Simulation summary

Q: What does r2SCAN+rVV10 give for C12H15N5O3 (P-1)?
A: The average electron effective mass is 6.10 mₑ.

Q: What does DFT-HSE06 give for Cu3Pd3S8 (R-3m)?
A: The theoretical VBM–CBM gap is 0.00 eV.

Task: estimate the DFT-r2SCAN result for Cs2Cu2P6O18·8H2O (P-1).
Answer: density of states effective mass for electrons 6.2 mₑ, conduction band effective density of states N_c at 300 K 3.8e+20 cm⁻³, ΔE to next CB (same spin) 0.02 eV, spin splitting between the conduction band edges 3.10 eV, hole DOS effective mass 11 mₑ and effective valence band density of states (300 K) 9.3e+20 cm⁻³

Q: What does DFT-r2SCAN give for KAuN12 (C2/c)?
A: The m_e* at 10° from [101] is 2.0 mₑ, the electron effective mass along b is 4.1 mₑ and the conduction-band effective mass at 24° from the c axis is 18 mₑ.

Q: What does DFT-r2SCAN give for Al4PtPd3 (R3)?
A: The average QTAIM atomic volume of Pd is 21.6 Å³, the average QTAIM atomic volume of Pt is 26.2 Å³ and the average QTAIM atomic volume of Al is 6.1 Å³.

Q: What does DFT-r2SCAN give for AlPd2La5 (I4/mcm)?
A: The ρλ along the worst axis is 48.2 ×10⁻¹⁶ Ω m².

Task: estimate the DFT-r2SCAN result for BaHg2(BO3)2 (P-1).
Answer: energy above hull (E_hull) 80 meV per atom, E_coh per atom 4.86 eV atom⁻¹, volumetric mass density 6.71 g/cm3 and formation energy with SOC -1.913 eV atom⁻¹

Task: estimate the r2SCAN+U result for manganese(II) pyrovanadate (Mn2V2O7) (P21/c).
Answer: electron effective mass along b 7.0 mₑ, m_e* at 7° from [10−1] 8.9 mₑ and m_e* at 13° from [101] 11 mₑ

Q: What does r2SCAN+rVV10 give for SnBiNaS3 (P21/m)?
A: The theoretical minimum vertical gap between the valence and conduction bands is 1.71 eV and the theoretical band-gap energy (incl. SOC) is 1.17 eV.

Task: estimate the DFT-r2SCAN result for AlCrFe2 (P4/mmm).
Answer: formation energy 0.05 eV atom⁻¹

Task: estimate the DFT-r2SCAN result for YSc2Ni4Si4 (Immm).
Answer: optical reflectivity R at 450 nm 47 %, optical reflectivity R at 550 nm 49 %, optical reflectivity R at 633 nm 50 % and optical reflectivity R at 650 nm 50 %

Q: What does r2SCAN+rVV10 give for Zn2TeSe (I-42d)?
A: The average QTAIM atomic volume of Zn is 15.6 Å³, the average QTAIM atomic volume of Te is 38.2 Å³ and the average QTAIM atomic volume of Se is 31.1 Å³.